With r2SCAN, we obtain for BeCd4Se5 (I-4) (at 2 GPa) a mean atomic volume of 25.1 Å³/atom.
With optPBE-vdW, we obtain for tetragonal Sr2HfS4 (I4/mmm) a mean atomic volume of 26.2 Å³/atom.